DFT results

[HSE06] LuHCl in R-3m, r2SCAN structure (remark: without dispersion, so weakly bound layers or chains may lie too far apart): ρ₀λ product along a (constant mean free path approximation) = 63.2 ×10⁻¹⁶ Ω m², ρ₀λ product along c (constant mean free path approximation) = 1070 ×10⁻¹⁶ Ω m², product of bulk resistivity and electron mean free path ρ_0λ (constant λ, conductivity averaged over directions) = 92.1 ×10⁻¹⁶ Ω m²
[PBEsol] PtPb2 in I4/mcm, r2SCAN structure: ρ₀λ product along a (constant mean free path approximation) = 11.9 ×10⁻¹⁶ Ω m², ρ₀λ product along c (constant mean free path approximation) = 19.4 ×10⁻¹⁶ Ω m², product of bulk resistivity and electron mean free path ρ_0λ (constant λ, conductivity averaged over directions) = 13.7 ×10⁻¹⁶ Ω m²
[r²SCAN with spin–orbit coupling] NbNiB2 in Pnma, r2SCAN structure, axes b < a < c: ρ₀λ product along a (constant mean free path approximation) = 15.3 ×10⁻¹⁶ Ω m², ρ₀λ product along b (constant mean free path approximation) = 21.5 ×10⁻¹⁶ Ω m², ρ₀λ product along c (constant mean free path approximation) = 48.1 ×10⁻¹⁶ Ω m², product of bulk resistivity and electron mean free path ρ_0λ (constant λ, conductivity averaged over directions) = 22.7 ×10⁻¹⁶ Ω m²
[HSE06] BaIr2B2 in I4/mmm, r2SCAN structure: ρ₀λ product along a (constant mean free path approximation) = 27.4 ×10⁻¹⁶ Ω m², ρ₀λ product along c (constant mean free path approximation) = 50.9 ×10⁻¹⁶ Ω m², product of bulk resistivity and electron mean free path ρ_0λ (constant λ, conductivity averaged over directions) = 32.4 ×10⁻¹⁶ Ω m²
[r²SCAN] Heusler LiNi2Sn (remark: not checked against measurements; the lattice has imaginary phonons at 295 K in one or more functionals): ρ₀λ product (constant mean free path approximation) = 7.33 ×10⁻¹⁶ Ω m²
[r²SCAN with spin–orbit coupling] Ta5Ga3 in I4/mcm, r2SCAN structure: ρ₀λ product along a (constant mean free path approximation) = 37.8 ×10⁻¹⁶ Ω m², ρ₀λ product along c (constant mean free path approximation) = 14.6 ×10⁻¹⁶ Ω m², product of bulk resistivity and electron mean free path ρ_0λ (constant λ, conductivity averaged over directions) = 24.7 ×10⁻¹⁶ Ω m²
[r²SCAN] A15 Mo3Ge in Pm-3n, r2SCAN structure: ρ₀λ product (constant mean free path approximation) = 9.42 ×10⁻¹⁶ Ω m²
[r²SCAN] tetragonal BaNi2P4, r2SCAN structure: ρ₀λ product along a (constant mean free path approximation) = 18.4 ×10⁻¹⁶ Ω m², ρ₀λ product along c (constant mean free path approximation) = 20.1 ×10⁻¹⁶ Ω m², product of bulk resistivity and electron mean free path ρ_0λ (constant λ, conductivity averaged over directions) = 19.0 ×10⁻¹⁶ Ω m²
[r²SCAN with spin–orbit coupling] 1T'-TaTe2 in C2/m, r2SCAN structure, axes b < c < a (remark: without dispersion, so weakly bound layers or chains may lie too far apart): product of bulk resistivity and electron mean free path ρ_0λ (constant λ, conductivity averaged over directions) = 45.5 ×10⁻¹⁶ Ω m²
[HSE06] B33 ZrNi, r2SCAN structure, axes a < c < b (remark: the lattice has imaginary phonons at 295 K in one or more functionals): ρ₀λ product along a (constant mean free path approximation) = 12.9 ×10⁻¹⁶ Ω m², ρ₀λ product along b (constant mean free path approximation) = 18.8 ×10⁻¹⁶ Ω m², ρ₀λ product along c (constant mean free path approximation) = 20.9 ×10⁻¹⁶ Ω m², product of bulk resistivity and electron mean free path ρ_0λ (constant λ, conductivity averaged over directions) = 16.8 ×10⁻¹⁶ Ω m²
[r²SCAN with spin–orbit coupling] Na3Hg2 in P42/mnm, r2SCAN structure: ρ₀λ product along a (constant mean free path approximation) = 40.5 ×10⁻¹⁶ Ω m², ρ₀λ product along c (constant mean free path approximation) = 21.7 ×10⁻¹⁶ Ω m², product of bulk resistivity and electron mean free path ρ_0λ (constant λ, conductivity averaged over directions) = 31.4 ×10⁻¹⁶ Ω m²
[LAK] LuPdAl in P-62m (remark: not checked against measurements; the lattice has imaginary phonons at 295 K in one or more functionals): ρ₀λ product along a (constant mean free path approximation) = 17.0 ×10⁻¹⁶ Ω m², ρ₀λ product along c (constant mean free path approximation) = 7.68 ×10⁻¹⁶ Ω m², directionally averaged resistivity–mean free path product, constant-λ approximation = 12.1 ×10⁻¹⁶ Ω m²
[RPBE] D022 titanium trialuminide, D022 structure (remark: not checked against measurements): ρ₀λ product along a (constant mean free path approximation) = 14.4 ×10⁻¹⁶ Ω m², ρ₀λ product along c (constant mean free path approximation) = 15.4 ×10⁻¹⁶ Ω m², directionally averaged resistivity–mean free path product, constant-λ approximation = 14.7 ×10⁻¹⁶ Ω m²
[r²SCAN] LuNi4P2 in P42/mnm, r2SCAN structure: ρ₀λ product along a (constant mean free path approximation) = 19.3 ×10⁻¹⁶ Ω m², ρ₀λ product along c (constant mean free path approximation) = 12.8 ×10⁻¹⁶ Ω m², product of bulk resistivity and electron mean free path ρ_0λ (constant λ, conductivity averaged over directions) = 16.5 ×10⁻¹⁶ Ω m²
[PBEsol] BaAu2Sb2 in P21/m, r2SCAN structure, axes b < a < c (remark: without dispersion, so weakly bound layers or chains may lie too far apart): product of bulk resistivity and electron mean free path ρ_0λ (constant λ, conductivity averaged over directions) = 23.4 ×10⁻¹⁶ Ω m²
[r²SCAN] Sr4Bi3 in I-43d, r2SCAN structure (remark: without dispersion, so weakly bound layers or chains may lie too far apart): ρ₀λ product (constant mean free path approximation) = 40.9 ×10⁻¹⁶ Ω m²
[PBEsol] ordered Mg0.5Cd0.5 in Pmma, r2SCAN structure, axes b < a < c: ρ₀λ product along a (constant mean free path approximation) = 11.8 ×10⁻¹⁶ Ω m², ρ₀λ product along b (constant mean free path approximation) = 10.5 ×10⁻¹⁶ Ω m², ρ₀λ product along c (constant mean free path approximation) = 14.0 ×10⁻¹⁶ Ω m², product of bulk resistivity and electron mean free path ρ_0λ (constant λ, conductivity averaged over directions) = 11.9 ×10⁻¹⁶ Ω m²
[r²SCAN with spin–orbit coupling] ThCr2Si2-type YIr2Si2 (remark: not checked against measurements): ρ₀λ product along a (constant mean free path approximation) = 21.5 ×10⁻¹⁶ Ω m², ρ₀λ product along c (constant mean free path approximation) = 12.2 ×10⁻¹⁶ Ω m², directionally averaged resistivity–mean free path product, constant-λ approximation = 17.2 ×10⁻¹⁶ Ω m²
[LAK] Sc3OsC4 in C2/m, r2SCAN structure, axes b < c < a: product of bulk resistivity and electron mean free path ρ_0λ (constant λ, conductivity averaged over directions) = 26.0 ×10⁻¹⁶ Ω m²
[r²SCAN] Rh7B3 in P63mc, r2SCAN structure: ρ₀λ product along a (constant mean free path approximation) = 13.9 ×10⁻¹⁶ Ω m², ρ₀λ product along c (constant mean free path approximation) = 15.5 ×10⁻¹⁶ Ω m², product of bulk resistivity and electron mean free path ρ_0λ (constant λ, conductivity averaged over directions) = 14.4 ×10⁻¹⁶ Ω m²
[LAK] TaNiB2 in Pnma, r2SCAN structure, axes b < a < c: ρ₀λ product along a (constant mean free path approximation) = 14.6 ×10⁻¹⁶ Ω m², ρ₀λ product along b (constant mean free path approximation) = 20.9 ×10⁻¹⁶ Ω m², ρ₀λ product along c (constant mean free path approximation) = 51.4 ×10⁻¹⁶ Ω m², product of bulk resistivity and electron mean free path ρ_0λ (constant λ, conductivity averaged over directions) = 22.1 ×10⁻¹⁶ Ω m²
[r²SCAN] SrPdGe3 in I4mm, r2SCAN structure: ρ₀λ product along a (constant mean free path approximation) = 13.6 ×10⁻¹⁶ Ω m², ρ₀λ product along c (constant mean free path approximation) = 20.7 ×10⁻¹⁶ Ω m², product of bulk resistivity and electron mean free path ρ_0λ (constant λ, conductivity averaged over directions) = 15.4 ×10⁻¹⁶ Ω m²
[HSE06] YNiGa2 in Cmcm, r2SCAN structure, axes a < c < b: ρ₀λ product along a (constant mean free path approximation) = 12.0 ×10⁻¹⁶ Ω m², ρ₀λ product along b (constant mean free path approximation) = 20.9 ×10⁻¹⁶ Ω m², ρ₀λ product along c (constant mean free path approximation) = 23.6 ×10⁻¹⁶ Ω m², product of bulk resistivity and electron mean free path ρ_0λ (constant λ, conductivity averaged over directions) = 17.3 ×10⁻¹⁶ Ω m²
[PBEsol] PdAl in P213, r2SCAN structure: ρ₀λ product (constant mean free path approximation) = 18.7 ×10⁻¹⁶ Ω m²
[r²SCAN] Pd2Be in I4/mmm, r2SCAN structure: ρ₀λ product along a (constant mean free path approximation) = 8.67 ×10⁻¹⁶ Ω m², ρ₀λ product along c (constant mean free path approximation) = 10.0 ×10⁻¹⁶ Ω m², product of bulk resistivity and electron mean free path ρ_0λ (constant λ, conductivity averaged over directions) = 9.08 ×10⁻¹⁶ Ω m²
[LAK] CaNiGe2 in Cmcm, r2SCAN structure, axes c < a < b: ρ₀λ product along a (constant mean free path approximation) = 14.1 ×10⁻¹⁶ Ω m², ρ₀λ product along b (constant mean free path approximation) = 18.8 ×10⁻¹⁶ Ω m², ρ₀λ product along c (constant mean free path approximation) = 10.9 ×10⁻¹⁶ Ω m², product of bulk resistivity and electron mean free path ρ_0λ (constant λ, conductivity averaged over directions) = 13.9 ×10⁻¹⁶ Ω m²
[HSE06] CaNi2Si2 in I4/mmm (remark: not checked against measurements; this method has a lower state, which isn't used): ρ₀λ product along a (constant mean free path approximation) = 8.83 ×10⁻¹⁶ Ω m², ρ₀λ product along c (constant mean free path approximation) = 10.7 ×10⁻¹⁶ Ω m², directionally averaged resistivity–mean free path product, constant-λ approximation = 9.38 ×10⁻¹⁶ Ω m²
[LAK] antimony in Pm-3m, r2SCAN structure (remark: without dispersion, so weakly bound layers or chains may lie too far apart; the lattice has imaginary phonons at 295 K in one or more functionals): ρ₀λ product (constant mean free path approximation) = 7.43 ×10⁻¹⁶ Ω m²
[LAK] LuRu3B2 in P6/mmm (remark: not checked against measurements; the lattice has imaginary phonons at 295 K in one or more functionals): ρ₀λ product along a (constant mean free path approximation) = 13.5 ×10⁻¹⁶ Ω m², ρ₀λ product along c (constant mean free path approximation) = 8.36 ×10⁻¹⁶ Ω m², directionally averaged resistivity–mean free path product, constant-λ approximation = 11.2 ×10⁻¹⁶ Ω m²
[r²SCAN with spin–orbit coupling] NaHg in Cmcm, r2SCAN structure, axes c < a < b: ρ₀λ product along a (constant mean free path approximation) = 16.5 ×10⁻¹⁶ Ω m², ρ₀λ product along b (constant mean free path approximation) = 38.1 ×10⁻¹⁶ Ω m², ρ₀λ product along c (constant mean free path approximation) = 17.3 ×10⁻¹⁶ Ω m², product of bulk resistivity and electron mean free path ρ_0λ (constant λ, conductivity averaged over directions) = 20.7 ×10⁻¹⁶ Ω m²
[HSE06] Li3Pb in Fm-3m, r2SCAN structure: ρ₀λ product (constant mean free path approximation) = 12.8 ×10⁻¹⁶ Ω m²
[LAK] Mo2RuB2 in Pnnm, r2SCAN structure, axes c < a < b: ρ₀λ product along a (constant mean free path approximation) = 20.4 ×10⁻¹⁶ Ω m², ρ₀λ product along b (constant mean free path approximation) = 11.1 ×10⁻¹⁶ Ω m², ρ₀λ product along c (constant mean free path approximation) = 8.75 ×10⁻¹⁶ Ω m², product of bulk resistivity and electron mean free path ρ_0λ (constant λ, conductivity averaged over directions) = 11.8 ×10⁻¹⁶ Ω m²